Computed values

crystal  symmetry  theory  absorption of a small sphere in water (400 to 700 nm) [μm²/μm³]  absorption of a small sphere in water (700 to 1350 nm) [μm²/μm³]
InRu$_{5}$Sc$_{2}$Si$_{2}$  P4/mbm  DFT-r2SCAN  10  6.9